With r2SCAN+rVV10, we obtain for PdTe (R-3m) a reflectance at 450 nm of 57 %, a reflectance at 550 nm of 74 %, a reflectance at 633 nm of 77 % and a reflectance at 650 nm of 78 %.